First-principles data

[RPBE] Mo diffusion along the Σ3(111)[1-10] symmetric tilt GB in fcc Rh (remark: the same calculation in r2SCAN missed its lab check): segregation energy relative to the most stable site in bulk Rh (negative = favourable) = -0.05 eV